| crystal | symmetry | system | theory | remark | result | measured |
|---|---|---|---|---|---|---|
| HfZr2Ti3Sn3 | Amm2 | - | hybrid DFT (HSE06) | doubtful: it includes the strain energy of another functional's geometry | formation energy per atom -0.48 eV per atom | - |
| Cu2P | Fm-3m | (111)-oriented surface, 12.5 Å slab | hybrid DFT (HSE06) | - | theoretical bandgap 0.00 eV | - |
| Ag2In3Bi | Fmm2 | - | DFT (r2SCAN) | - | a-axis lattice constant 5.770 Å; unit cell dimension b 9.961 Å; lattice parameter c 9.913 Å; theoretical density 8.966 g/cm3; avg. NN distance rNN 2.964 Å; shortest interatomic distance 2.885 Å | - |
| Zr2Ti2CrN5 | I4/mmm | (110)-oriented surface, 8.7 Å slab | r2SCAN+rVV10 | doubtful: it includes the strain energy of another functional's geometry | surface energy 1.56 J/m² | - |
| CoCu2Al4 | - | (100)-oriented slab, ~12 Å thick, indexed on the ordered crystal's axes, outermost Al replaced by Sn | HSEsol | - | vacuum work function 4.25 eV | - |
| HfZr2Cr2N5 | C2/m | - | DFT (r2SCAN) | without LO-TO splitting | top zone-centre optical mode 638 1/cm | - |
| MgSnSi2O6 | C2/c | (001)-oriented surface, 5.1 Å slab | rev-vdW-DF2 | - | theoretical bandgap 4.31 eV | - |
| ZnMn2SnO6 | R3 | N substituting for O (3-fold site), 1 in 24 | DFT-PBEsol | - | total spin magnetic moment of the cell 31 μB; maximum atom-resolved spin moment 3.634 μB | - |
| Nb5CrMn4 | P4/mmm | - | DFT-PBEsol | - | net magnetic moment μ 0.03 Bohr magnetons per atom | - |
| Ca2Au4Zn3Ga | C222 | nickel replacing gold (site 3 of 3), substitution level 1/12 | MACE-MPA-0 (machine-learned potential) | - | substitution energy E_sub 0.52 eV | - |
| KNaNb2O6 | P4/mmm | - | hybrid DFT (HSE06) | - | formation energy per atom -2.63 eV per atom | - |
| Nb3WMo6 | P21/m | (010)-oriented surface, 9.0 Å slab | hybrid DFT (HSE06) | - | vacuum work function 4.47 eV | - |
| Mg4NiCu | P4/mcc | (101)-oriented surface, 4.0 Å slab | r2SCAN+rVV10 | - | surface energy 1.16 J/m² | - |
| Ag7Mn | P-1 | - | DFT (r2SCAN) | - | a-axis lattice constant 2.929 Å; unit cell dimension b 5.013 Å; lattice parameter c 9.930 Å; theoretical density 9.820 g/cm3; avg. NN distance rNN 2.860 Å; average distance from Mn to its 12 nearest neighbors 2.873 Å | - |
| Ba2Sr2Sb2O | I4/mmm | - | DFT (r2SCAN) | - | a-axis lattice constant 5.089 Å; lattice parameter c 18.01 Å | - |
| delta-Al3Ni2 | - | mercury replacing aluminum (11-fold site), substitution level 1/18 | hybrid DFT (HSE06) | - | substitution energy E_sub 1.69 eV | - |
| La2O3 | R-3c | (0001)-oriented surface, 10.3 Å slab | DFT-PBEsol | - | theoretical lowest direct band-gap energy E_dir 1.964 eV | La2O3 (C-form, Ia-3): optical gap = 5.6 eV (film, onset of strong absorption, UV absorption edge) |
| MnFeNi2 | R3m | (11-20)-oriented surface, 3.7 Å slab | DFT (r2SCAN) | - | DOS within ~0.2 eV of EF 0.682 states/eV per atom; spin polarization near EF -55.78 %; maximum atom-resolved spin moment 4.083 μB | - |
| PbCo2F6 | P-31m | - | hybrid DFT (HSE06) | doubtful | theoretical largest gap near EF 4.718 eV | - |
| Ta5Nb2C7 | R-3m | - | PBEsol+DMFT | - | maximum dynamically screened moment of a d shell in the paramagnetic state 0.044 μB; largest instantaneous d-shell moment m_inst 1.656 μB | - |
| TiMo2Se6 | P3m1 | tellurium replacing selenium (site 6 of 6), substitution level 1/24 | rVV10 | - | DOS within ~0.4 eV of EF 0.258 states/eV per atom | - |
| ScGa2AlO6 | C2/c | (001) surface, 5.2 Å film | DFT (LDA) | - | ionisation energy 7.37 eV | - |
| ZrTiCu | - | (110)-oriented slab, slab thickness of about 9 Å | DFT-PBEsol | - | a-axis lattice constant 4.314 Å; unit cell dimension b 10.79 Å; avg. NN distance rNN 2.608 Å; thickness d from the bottommost to the topmost atom 6.537 Å | - |
| Ca2SiS4 | Fddd | (010)-oriented surface, 11.9 Å slab | r2SCAN+D3(BJ)-ATM | - | theoretical lowest direct band-gap energy E_dir 3.080 eV | - |
| Hf3Ta2NbN6 | P3m1 | neutral Hf vacancy (site 2 of 3), 48-atom cell, from the pure elements | hybrid DFT (HSE06) | doubtful: it includes the strain energy of another functional's geometry | E_f 2.48 eV | - |
| VWGe4 | P4/mmm | - | hybrid DFT (HSE06) | - | DOS within ~0.2 eV of EF 0.285 states/eV per atom | - |
| Y3PSb2 | I4/mmm | (001) surface, 8.9 Å film | DFT (r2SCAN) | - | DOS within ~0.2 eV of EF 0.115 states/eV per atom | - |
| In2Te3 | R-3c | (10-11)-oriented surface, 9.2 Å slab | BLYP | doubtful: it includes the strain energy of another functional's geometry | surface energy -0.24 J/m² | - |
| Y3InO | P63/mmc | neutral indium vacancy, 30-atom simulation cell | r2SCAN+rVV10 | - | DOS within ~0.4 eV of EF 0.944 states/eV per atom | - |
| LaZn4 | Cmcm | (110) surface, 21.3 Å film | HISS | doubtful: it includes the strain energy of another functional's geometry | surface energy 1.06 J/m² | - |
| La2MoO6 | I41/acd | sulfur replacing oxygen (4-fold site), substitution level 1/24 | DFT (r2SCAN) | doubtful | substitution energy E_sub 4.29 eV | - |
| Ti2MoBi | P4/mmm | - | DFT (r2SCAN) | - | a-axis lattice constant 3.479 Å; lattice parameter c 5.971 Å | - |